Calculated properties

DD-PBE0 on HSE06 geometries predicts that Rh_{Si} in 3C-SiC [#216] (3C polytype, charge -1, spin 1, about Cs symmetry, nucleus: C with 4 Si at 1.87 to 1.89 Å, 4.78 Å from the atom with the most spin, mean of 4 alike) (remark: the ground state is unsure) has an A_iso(¹³C) of 13.4 MHz, an axial component b of the carbon-13 hyperfine tensor (A∥ = a + 2b) of 0.83 MHz and a net unpaired spin inside the atomic Voronoi polyhedron of 0.019 electrons.
r2SCAN on HSE06 geometries gives the N_{C}–As_{C} center in diamond (C) (charge +1, spin 1/2, about Cs symmetry, nucleus: C with 4 C at 1.48 to 1.55 Å, 1.48 Å from the atom with the most spin, mean of 2 alike) (remark: in a test radical the isotropic part was over 25% off the all-electron value) an A_iso(¹³C) of -27.6 MHz and an axial component b of the carbon-13 hyperfine tensor (A∥ = a + 2b) of 1.10 MHz.